Computed values

surface reaction CH2C(O)CHC(CH)O(ads) + O(ads) → CH2C(O)CHC(C)O(ads) + OH(ads) on Rh(100) by harmonic transition-state theory on optB88-vdW//rev-vdW-DF2 (remark: the same calculation in rev-vdW-DF2 missed its lab check on barriers) -> log10 of the site-normalized forward rate constant in s⁻¹ at unit coverages, 200 °C 2.1, log10 of the site-normalized forward rate constant in s⁻¹ at unit coverages, 300 °C 3.9, log10 of the site-normalized forward rate constant in s⁻¹ at unit coverages, 400 °C 5.2, log10(k_rev/s⁻¹) at 300 °C, per site at unit coverages 3.0
the reaction C2H5* → CH3CH* + H* on Al/Cu-terminated θ-CuAl2(101) by harmonic transition-state theory on RPBE//rev-vdW-DF2 -> log10 of the rate constant of the forward reaction in s⁻¹ at 200 °C -1.2, log10 of the rate constant of the forward reaction in s⁻¹ at 300 °C 1.2, log10 of the rate constant of the forward reaction in s⁻¹ at 400 °C 2.9, log10(k_rev/s⁻¹) at 300 °C, per site at unit coverages 6.8
HfNI2* → HfI2* + N* on the Hf/N-terminated HfN(100) surface by harmonic transition-state theory on optB88-vdW//rev-vdW-DF2 (remark: the same calculation in rev-vdW-DF2 missed its lab check on barriers) -> log10 of the rate constant of the forward reaction in s⁻¹ at 200 °C -20.0, log10 of the rate constant of the forward reaction in s⁻¹ at 300 °C -14.3, log10 of the rate constant of the forward reaction in s⁻¹ at 400 °C -10.3, log10(k_rev/s⁻¹) at 300 °C, per site at unit coverages 7.3
IrO(CH2CHCH2)(a) → IrO(a) + CH2CHCH2(a) on the iridium (100) surface by harmonic transition-state theory on optB88-vdW//rev-vdW-DF2 (remark: the same calculation in rev-vdW-DF2 missed its lab check on barriers; DFT didn't follow the whole path) -> log10 of the rate constant of the forward reaction in s⁻¹ at 200 °C 2.4, log10 of the rate constant of the forward reaction in s⁻¹ at 300 °C 4.1, log10 of the rate constant of the forward reaction in s⁻¹ at 400 °C 5.3, log10(k_rev/s⁻¹) at 300 °C, per site at unit coverages -4.5